Task: estimate the r2SCAN result for luzonite-type In0.25Ga0.75P(210) surface [No. 215] (P-terminated, with 2 Ga beneath, from the bulk band edges).
Answer: electron affinity 3.6 eV

Task: estimate the r2SCAN result for ordered BeSn0.5Si0.5P2(110) surface [No. 82] (BeSnP2-terminated, with P beneath, from the bulk band edges).
Answer: electron affinity 4.2 eV

Q: What does r2SCAN give for a (11-20) slab of CaP (calcium monophosphide) [No. 189] (Ca-terminated, with 2 Ca and 6 P beneath, from the bulk band edges) (remark: The ionisation energy lies outside the usual range, so it may be wrong)?
A: The electron affinity is 1.1 eV.

Q: What does r²SCAN+rVV10 give for In4(P2S6)3(100) surface [No. 14] (terminated by 9 S, with 3 P beneath, from the bulk band edges)?
A: The electron affinity is 4.5 eV.

Task: estimate the HSE06 result for C8H10K4O13(001) surface [No. 5] (H-terminated, with KO2 beneath, from the bulk band edges).
Answer: electron affinity 0.5 eV

Task: estimate the r2SCAN result for a (111) slab of BaY2O4 (barium yttrium oxide) [No. 227] (terminated by half a plane of Y, with Ba beneath, from the bulk band edges).
Answer: electron affinity -1.7 eV

Task: estimate the r²SCAN+rVV10 result for C6H15NO8(101) surface [No. 4] (H-terminated, with 2 H (out of C2H3O5), CH, CH (out of CH2), N, H (out of 3 H), HO, H, O, 2 H (out of 3 H), 2 H, H (out of CH2), O, C2HO5 (out of C2H3O5) and C4H2 beneath, from the bulk band edges).
Answer: electron affinity 0.2 eV

Task: estimate the r²SCAN+U result for calcite-type chromium orthoborate(01-12) surface (terminated by half a plane of BO, with O beneath, from the bulk band edges).
Answer: electron affinity 5.1 eV

Task: estimate the r2SCAN result for α-calcium pentafluoroaluminate(11-2) surface [No. 15] (F-terminated, with F and F beneath, from the bulk band edges).
Answer: electron affinity 1.2 eV

Q: What does r2SCAN give for the (100) surface of Ba7Fe(BO3)6 [P-1] (ending in Ba over 2 O, from the bulk band edges)?
A: The electron affinity is 3.3 eV.

Experiment gives PbSe (Fm-3m) an electron affinity of 4.2 eV.
Task: estimate the HSE06 result for a (131) slab of PbSe (lead monoselenide) [No. 63] (PbSe-terminated, with PbSe beneath, from the bulk band edges).
Answer: electron affinity 3.7 eV

Q: What does r²SCAN+U give for LaV(PO4)2(100) surface [No. 5] (O-terminated, with O beneath, from the bulk band edges)?
A: The electron affinity is 5.7 eV.

Task: estimate the HSE06 result for the (001) surface of β-TeO2 [Pbca] (ending in half a plane of Te over half a plane of O, half a plane of O, half a plane of Te and Te, from the bulk band edges).
Answer: electron affinity 1.9 eV

Task: estimate the HSE06 result for the (211) surface of α-CsCl [Pm-3m] (ending in half a plane of CsCl over CsCl, from the bulk band edges).
Answer: electron affinity -0.1 eV

Q: What does r2SCAN give for Ba2SrO3(10-11) surface [No. 164] (terminated by half a plane of Ba, with O and Ba beneath, from the bulk band edges)?
A: The electron affinity is 0.2 eV.

Task: estimate the r2SCAN result for Ca4N2S(001) surface [No. 63] (CaS-terminated, with Ca beneath, from the bulk band edges).
Answer: electron affinity 1.4 eV